Calculated properties

Calculations on HfTi3Zr4N2 [Fmmm, No. 69] with r2SCAN meta-GGA yield a cell length a of 8.343 Å, a b lattice parameter of 8.742 Å, a c-axis length of 9.294 Å, a crystallographic density Dx of 7.007 g cm⁻³ and a mean distance to the closest neighbouring atom of 2.341 Å.